According to PBE, rhombohedral In2AlGaSb4 [R3m, no. 160] (1/1 superlattice) has a density of 5.075 g/cm³, a mean distance to the nearest neighbour of 2.741 Å, a lattice constant a of 4.549 Å, a lattice constant c of 44.55 Å, a mean distance from Ga to its 4 nearest neighbours of 2.739 Å and a mean distance from Al to its 4 nearest neighbours of 2.738 Å.
According to PBEsol, CrFe [Pm-3m] (1 + 1 superlattice) has a density of 8.277 g/cm³, a mean distance to the nearest neighbour of 2.413 Å, a lattice constant a of 2.787 Å, a mean distance from Cr to its 8 nearest neighbours of 2.413 Å and a mean distance from Fe to its 8 nearest neighbours of 2.413 Å.
According to PBE, Mo<sub>6</sub>NbW [Pmmm] (superlattice period 2 + 2) has a density of 11.03 g/cm³, a mean distance to the nearest neighbour of 2.737 Å, a lattice constant a of 3.175 Å, a lattice constant b of 6.356 Å, a lattice constant c of 12.72 Å and a mean distance from W to its 8 nearest neighbours of 2.749 Å.
At the rev-vdW-DF2 level, GeSeSnTe [Pm] shows a density of 5.917 g/cm³, a mean distance to the nearest neighbour of 2.741 Å, a lattice constant a of 4.616 Å, a lattice constant b of 4.170 Å, a lattice constant c of 11.60 Å and a β of the conventional cell of 90.22 °.
According to PBEsol, TaSiC2 [P63mc] has a density of 7.965 g/cm³, a mean distance to the nearest neighbour of 1.955 Å, a lattice constant a of 3.189 Å, a lattice constant c of 11.03 Å and a mean distance from Ta to its 4 nearest neighbours of 2.067 Å.
At the r2SCAN level, HfSi<sub>4</sub>Ti<sub>2</sub>Zr [P-1] (superlattice period 2 + 2) shows a density of 6.162 g/cm³, a mean distance to the nearest neighbour of 2.529 Å, a lattice constant a of 5.148 Å, a lattice constant b of 6.759 Å, a lattice constant c of 7.401 Å and a mean distance from Zr to its 7 nearest neighbours of 2.722 Å.
According to PBE, BaO<sub>6</sub>SnSrZr [Pmmm] (superlattice period 1 + 1) has a density of 6.053 g/cm³, a mean distance to the nearest neighbour of 2.254 Å, a lattice constant a of 4.194 Å, a lattice constant b of 5.886 Å, a lattice constant c of 5.900 Å and a mean distance from Zr to its 6 nearest neighbours of 2.094 Å.
According to PBEsol, Mg<sub>2</sub>O<sub>2</sub>SSe [R3m] (superlattice period 2 + 2) has a density of 3.475 g/cm³, a mean distance to the nearest neighbour of 1.962 Å, a lattice constant a of 3.358 Å, a lattice constant c of 56.28 Å, a mean distance from S to its nearest neighbour of 1.711 Å and a mean distance from Se to its nearest neighbour of 2.302 Å.
According to r2SCAN, A15 InNb<sub>3</sub> has a density of 8.754 g/cm³, a mean distance to the nearest neighbour of 2.731 Å, a lattice constant a of 5.305 Å and a mean distance from In to its 12 nearest neighbours of 2.966 Å. Experimentally, it has a = 5.303 Å (A15).
At the PBE+D3(BJ) level, HfS<sub>2</sub>SeTeZr [Pm] (superlattice period 1 + 1) shows a density of 6.058 g/cm³, a mean distance to the nearest neighbour of 2.614 Å, a lattice constant a of 6.226 Å, a lattice constant b of 3.710 Å, a lattice constant c of 6.416 Å and a β of the conventional cell of 91.60 °.
According to r2SCAN, AgAuCuIn [Pmm2] (2 + 2 superlattice) has a density of 11.69 g/cm³, a mean distance to the nearest neighbour of 2.799 Å, a lattice constant a of 4.604 Å, a lattice constant b of 12.41 Å, a lattice constant c of 4.803 Å and a mean distance from Ag to its 12 nearest neighbours of 2.906 Å.
According to PBEsol, Li<sub>2</sub>NbO<sub>6</sub>Ta [R3] (superlattice period 1 + 1) has a density of 6.062 g/cm³, a mean distance to the nearest neighbour of 1.931 Å, a lattice constant a of 5.138 Å, a lattice constant c of 13.79 Å, a mean distance from Nb to its 6 nearest neighbours of 1.992 Å and a mean distance from Ta to its 6 nearest neighbours of 1.994 Å.
According to PBE, PdRh [Pmmn] (2 + 2 superlattice) has a density of 11.86 g/cm³, a mean distance to the nearest neighbour of 2.689 Å, a lattice constant a of 2.753 Å, a lattice constant b of 3.854 Å, a lattice constant c of 5.525 Å and a mean distance from Pd to its 12 nearest neighbours of 2.759 Å.
According to r2SCAN, TaWMo4 [Cmme] (2 + 2 superlattice) has a density of 12.94 g/cm³, a mean distance to the nearest neighbour of 2.721 Å, a lattice constant a of 3.174 Å, a lattice constant b of 4.509 Å, a lattice constant c of 26.85 Å and a mean distance from W to its 8 nearest neighbours of 2.743 Å.
At the PBEsol level, CNNbV [Pm] shows a density of 7.162 g/cm³, a mean distance to the nearest neighbour of 2.128 Å, a lattice constant a of 4.978 Å, a lattice constant b of 2.747 Å, a lattice constant c of 5.761 Å and a β of the conventional cell of 90.01 °.
At the rev-vdW-DF2 level, Cl<sub>2</sub>Pd [R-3m] shows a density of 4.724 g/cm³, a mean distance to the nearest neighbour of 2.521 Å, a lattice constant a of 3.660 Å, a lattice constant c of 16.12 Å and a mean distance from Cl to its 3 nearest neighbours of 2.521 Å. Experimentally, Cl2Pd (rhombic, Pnnm) has a density of 4 g/cm³.
At the PBE level, MoO<sub>6</sub>W [Pmm2] (superlattice period 3 + 3) shows a density of 5.383 g/cm³, a mean distance to the nearest neighbour of 1.816 Å, a lattice constant a of 5.316 Å, a lattice constant b of 15.93 Å, a lattice constant c of 4.106 Å and a mean distance from W to its 5 nearest neighbours of 1.875 Å.
At the r2SCAN level, Rb2Li2SeS [P21/m] (2 + 2 superlattice) shows a density of 3.273 g/cm³, a mean distance to the nearest neighbour of 2.805 Å, a lattice constant a of 7.401 Å, a lattice constant b of 4.503 Å, a lattice constant c of 9.010 Å and a β of the conventional cell of 90.02 °.
According to LDA, HfTiCN [P3m1] (3 + 3 superlattice) has a density of 9.936 g/cm³, a mean distance to the nearest neighbour of 2.161 Å, a lattice constant a of 3.064 Å, a lattice constant c of 15.56 Å, a mean distance from N to its 6 nearest neighbours of 2.204 Å and a mean distance from C to its 6 nearest neighbours of 2.185 Å.
At the PBEsol level, Mg2SSe [R3m] shows a density of 2.729 g/cm³, a mean distance to the nearest neighbour of 2.478 Å, a lattice constant a of 4.093 Å, a lattice constant c of 20.09 Å and a mean distance from Se to its 4 nearest neighbours of 2.547 Å.
At the PBEsol level, NiPtV [P4/mmm] (superlattice period 2 + 2) shows a density of 11.62 g/cm³, a mean distance to the nearest neighbour of 2.384 Å, a lattice constant a of 3.979 Å, a lattice constant c of 11.00 Å, a mean distance from Pt to its 4 nearest neighbours of 2.488 Å and a mean distance from V to its 4 nearest neighbours of 2.355 Å.
According to PBE, GeS<sub>3</sub>SiTe [P1] (superlattice period 1 + 1) has a density of 3.252 g/cm³, a mean distance to the nearest neighbour of 2.233 Å, a lattice constant a of 5.805 Å, a lattice constant b of 6.058 Å, a lattice constant c of 6.204 Å and a mean distance from Si to its 3 nearest neighbours of 2.151 Å.
At the r2SCAN level, P<sub>2</sub>SSeTh<sub>2</sub> [P2<sub>1</sub>/m] (superlattice period 2 + 2) shows a density of 7.797 g/cm³, a mean distance to the nearest neighbour of 2.859 Å, a lattice constant a of 8.132 Å, a lattice constant b of 4.035 Å, a lattice constant c of 8.270 Å and a β of the conventional cell of 90.49 °.
At the PBE level, Cd<sub>2</sub>O<sub>8</sub>SSe [C2/m] (superlattice period 2 + 2) shows a density of 4.418 g/cm³, a mean distance to the nearest neighbour of 1.697 Å, a lattice constant a of 8.526 Å, a lattice constant b of 5.559 Å, a lattice constant c of 14.71 Å and a β of the conventional cell of 90.03 °.
At the PBE+D3(BJ) level, S<sub>2</sub>Se<sub>2</sub>SnZr [P2/m] (superlattice period 2 + 2) shows a density of 4.991 g/cm³, a mean distance to the nearest neighbour of 2.585 Å, a lattice constant a of 6.580 Å, a lattice constant b of 3.695 Å, a lattice constant c of 11.83 Å and a β of the conventional cell of 91.36 °.
According to PBEsol, InSSeTa [Pmm2] (superlattice period 1 + 1) has a density of 7.778 g/cm³, a mean distance to the nearest neighbour of 2.588 Å, a lattice constant a of 3.338 Å, a lattice constant b of 9.014 Å, a lattice constant c of 5.773 Å and a mean distance from S to its 3 nearest neighbours of 2.454 Å.
According to PBEsol, CoFe<sub>2</sub>Ni<sub>2</sub> [P4/n] (superlattice period 2 + 2) has a density of 8.841 g/cm³, a mean distance to the nearest neighbour of 2.393 Å, a lattice constant a of 6.400 Å, a lattice constant c of 5.282 Å, a mean distance from Fe to its 8 nearest neighbours of 2.423 Å and a mean distance from Ni to its 8 nearest neighbours of 2.417 Å.
At the PBEsol level, ClLiNTa [P-6m2] shows a density of 7.432 g/cm³, a mean distance to the nearest neighbour of 2.225 Å, a lattice constant a of 3.044 Å, a lattice constant c of 13.22 Å and a mean distance from Ta to its 6 nearest neighbours of 2.358 Å.
At the rev-vdW-DF2 level, Ge<sub>3</sub>S<sub>2</sub>SeSnTe [Pm] (superlattice period 1 + 1) shows a density of 5.120 g/cm³, a mean distance to the nearest neighbour of 2.531 Å, a lattice constant a of 4.406 Å, a lattice constant b of 3.962 Å, a lattice constant c of 11.28 Å and a β of the conventional cell of 90.06 °.
At the PBE level, CdHgS<sub>2</sub> [P3m1] (superlattice period 4 + 4) shows a density of 5.916 g/cm³, a mean distance to the nearest neighbour of 2.578 Å, a lattice constant a of 4.218 Å, a lattice constant c of 27.48 Å, a mean distance from Cd to its 4 nearest neighbours of 2.572 Å and a mean distance from Hg to its 4 nearest neighbours of 2.590 Å.
At the PBE level, Mg3Sn3S4Se2 [P2/c] (2 + 2 superlattice) shows a density of 4.335 g/cm³, a mean distance to the nearest neighbour of 2.673 Å, a lattice constant a of 9.693 Å, a lattice constant b of 8.133 Å, a lattice constant c of 6.955 Å and a β of the conventional cell of 91.85 °.
At the PBEsol level, LiSScSe [P3m1] (superlattice period 4 + 4) shows a density of 3.069 g/cm³, a mean distance to the nearest neighbour of 2.513 Å, a lattice constant a of 4.458 Å, a lattice constant c of 20.49 Å, a mean distance from S to its 5 nearest neighbours of 2.537 Å and a mean distance from Se to its 5 nearest neighbours of 2.601 Å.